Simulation summary

Al1 F5 Mn1 (Cmcm)
functional: r²SCAN+U shifted to the HSE06 gap
direct absorption edge (α = 1 μm⁻¹): 6.77 eV
computed energy difference ΔE (absorption onset minus band gap): 0.68 eV
direct absorption edge (α = 10 μm⁻¹): 8.25 eV
α at 589 nm (direct transitions only): 0.00 per μm
ideal solar cell efficiency η (thickness L = 0.5 μm, direct absorption): 0.0 %

Ag2 Cl6 Na1 Y1 (R3)
functional: r²SCAN+rVV10 shifted to the HSE06 gap
direct absorption edge (α = 1 μm⁻¹): 5.09 eV
computed energy difference ΔE (absorption onset minus band gap): 0.73 eV
direct absorption edge (α = 10 μm⁻¹): 5.28 eV
α at 589 nm (direct transitions only): 0.00 per μm
ideal solar cell efficiency η (thickness L = 0.5 μm, direct absorption): 0.0 %

F8 Gd1 Li2 Nd1 (I-4)
functional: r²SCAN shifted to the HSE06 gap
remark: 4f levels left out
direct absorption edge (α = 1 μm⁻¹): 9.97 eV
computed energy difference ΔE (absorption onset minus band gap): 0.01 eV
direct absorption edge (α = 10 μm⁻¹): 11.50 eV
α at 589 nm (direct transitions only): 0.00 per μm
ideal solar cell efficiency η (thickness L = 0.5 μm, direct absorption): 0.0 %

Cl6 In1 Np1 Sn1 (P-31c)
functional: r²SCAN+rVV10 shifted to the HSE06 gap
direct absorption edge (α = 1 μm⁻¹): 4.23 eV
computed energy difference ΔE (absorption onset minus band gap): 0.77 eV
direct absorption edge (α = 10 μm⁻¹): 4.78 eV
α at 589 nm (direct transitions only): 0.00 per μm
ideal solar cell efficiency η (thickness L = 0.5 μm, direct absorption): 0.4 %

Ba3 I2 O5 Sc2 (I4/mmm)
functional: r²SCAN+rVV10 shifted to the HSE06 gap
direct absorption edge (α = 1 μm⁻¹): 5.20 eV
computed energy difference ΔE (absorption onset minus band gap): 0.32 eV
direct absorption edge (α = 10 μm⁻¹): 5.64 eV
α at 589 nm (direct transitions only): 0.00 per μm
ideal solar cell efficiency η (thickness L = 0.5 μm, direct absorption): 0.0 %

C13H16O3Si (Cc)
functional: r²SCAN+rVV10 shifted to the HSE06 gap
direct absorption edge (α = 1 μm⁻¹): 3.91 eV
computed energy difference ΔE (absorption onset minus band gap): 0.01 eV
direct absorption edge (α = 10 μm⁻¹): 3.91 eV
α at 589 nm (direct transitions only): 0.00 per μm
ideal solar cell efficiency η (thickness L = 0.5 μm, direct absorption): 0.1 %

TlCaZrF7 (Cmcm)
functional: r²SCAN shifted to the HSE06 gap
direct absorption edge (α = 1 μm⁻¹): 6.87 eV
computed energy difference ΔE (absorption onset minus band gap): 0.15 eV
direct absorption edge (α = 10 μm⁻¹): 6.97 eV
α at 589 nm (direct transitions only): 0.00 per μm
ideal solar cell efficiency η (thickness L = 0.5 μm, direct absorption): 0.0 %

Cd1 Ce1 O8 V2 (I-4m2)
functional: r²SCAN shifted to the HSE06 gap
direct absorption edge (α = 1 μm⁻¹): 3.28 eV
computed energy difference ΔE (absorption onset minus band gap): 0.03 eV
direct absorption edge (α = 10 μm⁻¹): 3.38 eV
α at 589 nm (direct transitions only): 0.00 per μm
ideal solar cell efficiency η (thickness L = 0.5 μm, direct absorption): 2.4 %

C22H22N4NiO4 (P-1)
functional: r²SCAN+rVV10 shifted to the HSE06 gap
direct absorption edge (α = 1 μm⁻¹): 3.00 eV
computed energy difference ΔE (absorption onset minus band gap): 0.04 eV
direct absorption edge (α = 10 μm⁻¹): 4.71 eV
α at 589 nm (direct transitions only): 0.00 per μm
ideal solar cell efficiency η (thickness L = 0.5 μm, direct absorption): 3.2 %

Mg1 O8 S2 Sn1 (C2/m)
functional: r²SCAN shifted to the HSE06 gap
direct absorption edge (α = 1 μm⁻¹): 5.62 eV
computed energy difference ΔE (absorption onset minus band gap): 0.22 eV
direct absorption edge (α = 10 μm⁻¹): 5.63 eV
α at 589 nm (direct transitions only): 0.00 per μm
ideal solar cell efficiency η (thickness L = 0.5 μm, direct absorption): 0.0 %

O7 S1 Te1 Th1 (P21/c)
functional: r²SCAN shifted to the HSE06 gap
direct absorption edge (α = 1 μm⁻¹): 5.90 eV
computed energy difference ΔE (absorption onset minus band gap): 0.06 eV
direct absorption edge (α = 10 μm⁻¹): 6.04 eV
α at 589 nm (direct transitions only): 0.00 per μm
ideal solar cell efficiency η (thickness L = 0.5 μm, direct absorption): 0.0 %

I1 Np1 O1 (P4/nmm)
functional: r²SCAN+rVV10 shifted to the HSE06 gap
direct absorption edge (α = 1 μm⁻¹): 2.94 eV
computed energy difference ΔE (absorption onset minus band gap): 0.12 eV
direct absorption edge (α = 10 μm⁻¹): 2.97 eV
α at 589 nm (direct transitions only): 0.00 per μm
ideal solar cell efficiency η (thickness L = 0.5 μm, direct absorption): 5.1 %

At1 Cl2 Li3 (Imm2)
functional: r²SCAN shifted to the HSE06 gap
direct absorption edge (α = 1 μm⁻¹): 4.51 eV
computed energy difference ΔE (absorption onset minus band gap): 0.29 eV
direct absorption edge (α = 10 μm⁻¹): 5.55 eV
α at 589 nm (direct transitions only): 0.00 per μm
ideal solar cell efficiency η (thickness L = 0.5 μm, direct absorption): 0.0 %

Cs4 Pm3 S8 Y1 (R-3m)
functional: r²SCAN+rVV10 shifted to the HSE06 gap
remark: 4f levels left out
direct absorption edge (α = 1 μm⁻¹): 3.41 eV
computed energy difference ΔE (absorption onset minus band gap): 0.42 eV
direct absorption edge (α = 10 μm⁻¹): 3.61 eV
α at 589 nm (direct transitions only): 0.00 per μm
ideal solar cell efficiency η (thickness L = 0.5 μm, direct absorption): 1.6 %

Br8 La1 Na1 Pb2 (P2/m)
functional: r²SCAN shifted to the HSE06 gap with spin–orbit coupling
direct absorption edge (α = 1 μm⁻¹): 3.60 eV
computed energy difference ΔE (absorption onset minus band gap): 0.28 eV
direct absorption edge (α = 10 μm⁻¹): 3.75 eV
α at 589 nm (direct transitions only): 0.00 per μm
ideal solar cell efficiency η (thickness L = 0.5 μm, direct absorption): 0.9 %

ZnC4O4·2H2O (C2/c)
functional: r²SCAN shifted to the HSE06 gap
direct absorption edge (α = 1 μm⁻¹): 5.53 eV
computed energy difference ΔE (absorption onset minus band gap): 0.05 eV
direct absorption edge (α = 10 μm⁻¹): 5.56 eV
α at 589 nm (direct transitions only): 0.00 per μm
ideal solar cell efficiency η (thickness L = 0.5 μm, direct absorption): 0.0 %

At1 Cl5 Rb6 (C2/m)
functional: r²SCAN shifted to the HSE06 gap with spin–orbit coupling
direct absorption edge (α = 1 μm⁻¹): 4.39 eV
computed energy difference ΔE (absorption onset minus band gap): 0.08 eV
direct absorption edge (α = 10 μm⁻¹): 5.70 eV
α at 589 nm (direct transitions only): 0.00 per μm
ideal solar cell efficiency η (thickness L = 0.5 μm, direct absorption): 0.0 %

C15H14O5S (P-1)
functional: r²SCAN+rVV10 shifted to the HSE06 gap
direct absorption edge (α = 1 μm⁻¹): 3.77 eV
computed energy difference ΔE (absorption onset minus band gap): 0.22 eV
direct absorption edge (α = 10 μm⁻¹): 3.82 eV
α at 589 nm (direct transitions only): 0.00 per μm
ideal solar cell efficiency η (thickness L = 0.5 μm, direct absorption): 0.4 %

Ba2SmUO6 (I4/m)
functional: r²SCAN+U shifted to the HSE06 gap
remark: 4f levels left out
direct absorption edge (α = 1 μm⁻¹): 5.51 eV
computed energy difference ΔE (absorption onset minus band gap): 1.56 eV
direct absorption edge (α = 10 μm⁻¹): 5.75 eV
α at 589 nm (direct transitions only): 0.00 per μm
ideal solar cell efficiency η (thickness L = 0.5 μm, direct absorption): 0.0 %

C6H8Cl2N2Pd (P2/c)
functional: r²SCAN+rVV10 shifted to the HSE06 gap
direct absorption edge (α = 1 μm⁻¹): 4.35 eV
computed energy difference ΔE (absorption onset minus band gap): 1.35 eV
direct absorption edge (α = 10 μm⁻¹): 6.00 eV
α at 589 nm (direct transitions only): 0.00 per μm
ideal solar cell efficiency η (thickness L = 0.5 μm, direct absorption): 0.2 %

calcium magnesium diphosphate (CaMgP2O7) (P-1)
functional: r²SCAN shifted to the HSE06 gap
direct absorption edge (α = 1 μm⁻¹): 8.05 eV
computed energy difference ΔE (absorption onset minus band gap): 0.84 eV
direct absorption edge (α = 10 μm⁻¹): 8.98 eV
α at 589 nm (direct transitions only): 0.00 per μm
ideal solar cell efficiency η (thickness L = 0.5 μm, direct absorption): 0.0 %

Cl4 K1 Na1 Rb2 (Imma)
functional: r²SCAN+rVV10 shifted to the HSE06 gap
direct absorption edge (α = 1 μm⁻¹): 6.30 eV
computed energy difference ΔE (absorption onset minus band gap): 0.01 eV
direct absorption edge (α = 10 μm⁻¹): 7.08 eV
α at 589 nm (direct transitions only): 0.00 per μm
ideal solar cell efficiency η (thickness L = 0.5 μm, direct absorption): 0.0 %

Fr1 Nd1 Se2 (R-3m)
functional: r²SCAN+rVV10 shifted to the HSE06 gap
remark: 4f levels left out
direct absorption edge (α = 1 μm⁻¹): 3.08 eV
computed energy difference ΔE (absorption onset minus band gap): 0.52 eV
direct absorption edge (α = 10 μm⁻¹): 3.22 eV
α at 589 nm (direct transitions only): 0.00 per μm
ideal solar cell efficiency η (thickness L = 0.5 μm, direct absorption): 2.9 %

Li1 Na2 Se4 Ta1 (P-42m)
functional: r²SCAN+rVV10 shifted to the HSE06 gap
direct absorption edge (α = 1 μm⁻¹): 3.69 eV
computed energy difference ΔE (absorption onset minus band gap): 0.20 eV
direct absorption edge (α = 10 μm⁻¹): 3.71 eV
α at 589 nm (direct transitions only): 0.00 per μm
ideal solar cell efficiency η (thickness L = 0.5 μm, direct absorption): 0.6 %

H3 I1 S1 (R3m)
functional: r²SCAN+rVV10 shifted to the HSE06 gap
direct absorption edge (α = 1 μm⁻¹): 4.80 eV
computed energy difference ΔE (absorption onset minus band gap): 0.05 eV
direct absorption edge (α = 10 μm⁻¹): 4.93 eV
α at 589 nm (direct transitions only): 0.00 per μm
ideal solar cell efficiency η (thickness L = 0.5 μm, direct absorption): 0.0 %

Br1 Cl2 O1 Ta1 (C2/m)
functional: r²SCAN+rVV10 shifted to the HSE06 gap
direct absorption edge (α = 1 μm⁻¹): 3.79 eV
computed energy difference ΔE (absorption onset minus band gap): 0.00 eV
direct absorption edge (α = 10 μm⁻¹): 3.97 eV
α at 589 nm (direct transitions only): 0.00 per μm
ideal solar cell efficiency η (thickness L = 0.5 μm, direct absorption): 0.3 %

Ca2 Cl6 Na1 Tl1 (R3)
functional: r²SCAN+rVV10 shifted to the HSE06 gap
direct absorption edge (α = 1 μm⁻¹): 5.33 eV
computed energy difference ΔE (absorption onset minus band gap): 0.02 eV
direct absorption edge (α = 10 μm⁻¹): 5.83 eV
α at 589 nm (direct transitions only): 0.00 per μm
ideal solar cell efficiency η (thickness L = 0.5 μm, direct absorption): 0.0 %

PbTiO3 (Cc)
functional: r²SCAN shifted to the HSE06 gap
direct absorption edge (α = 1 μm⁻¹): 3.69 eV
computed energy difference ΔE (absorption onset minus band gap): 0.08 eV
direct absorption edge (α = 10 μm⁻¹): 3.98 eV
α at 589 nm (direct transitions only): 0.00 per μm
ideal solar cell efficiency η (thickness L = 0.5 μm, direct absorption): 0.6 %

As3 Na1 O12 Sn2 (R-3c)
functional: r²SCAN shifted to the HSE06 gap
direct absorption edge (α = 1 μm⁻¹): 5.23 eV
computed energy difference ΔE (absorption onset minus band gap): 1.13 eV
direct absorption edge (α = 10 μm⁻¹): 5.87 eV
α at 589 nm (direct transitions only): 0.00 per μm
ideal solar cell efficiency η (thickness L = 0.5 μm, direct absorption): 0.0 %

Al2 Cl8 Ga1 Tl1 (P-3m1)
functional: r²SCAN+rVV10 shifted to the HSE06 gap
direct absorption edge (α = 1 μm⁻¹): 5.39 eV
computed energy difference ΔE (absorption onset minus band gap): 0.18 eV
direct absorption edge (α = 10 μm⁻¹): 5.60 eV
α at 589 nm (direct transitions only): 0.00 per μm
ideal solar cell efficiency η (thickness L = 0.5 μm, direct absorption): 0.0 %

Bi1 H1 I3 K1 O10 (P-1)
functional: r²SCAN shifted to the HSE06 gap
direct absorption edge (α = 1 μm⁻¹): 4.49 eV
computed energy difference ΔE (absorption onset minus band gap): 0.05 eV
direct absorption edge (α = 10 μm⁻¹): 4.62 eV
α at 589 nm (direct transitions only): 0.00 per μm
ideal solar cell efficiency η (thickness L = 0.5 μm, direct absorption): 0.0 %

C4H2CuN2O2 (C2/c)
functional: r²SCAN+rVV10 shifted to the HSE06 gap
direct absorption edge (α = 1 μm⁻¹): 3.78 eV
computed energy difference ΔE (absorption onset minus band gap): 0.01 eV
direct absorption edge (α = 10 μm⁻¹): 3.78 eV
α at 589 nm (direct transitions only): 0.00 per μm
ideal solar cell efficiency η (thickness L = 0.5 μm, direct absorption): 0.3 %